Calculated properties

DFT-PBEsol run on Fe3Sn (P63/mmc), (0001) surface, 6.4 Å film finished: work function φ = 4.67 eV
DFT-PBE run on alpha-Co₂Si, (100) facet, 4.9 Å slab finished: surface energy γ = 2.11 J m-2
PBE+D3(BJ) run on lithium gold iodide LiAuI₄ (P2₁/c), atomically thin sheet, thickness of 2 layers finished: cleavage energy Ecl = 0.31 J m-2
PET-OMat-S (machine-learned potential) run on MnP-type IrSi (Pnma), Ga substituting for Si, 1 in 16 finished: ΔE_sub = 0.76 eV